Simulation summary

NbTiN2 [P-6m2] | rSCAN | atomic volume: 10.3 A^3/atom
SrAl2Ge2 [P-3m1] | r²SCAN | atomic volume: 23.1 A^3/atom